DFT results

Task: estimate the r2SCAN-L result for AlMoNb₃W (space group Cm, No. 8) (remark: doubtful: it includes the strain energy of another functional's geometry).
Answer: ΔH_mix relative to Mo₄WAl (C2/m) and Nb₄WAl (C2/m) 1.325 meV per atom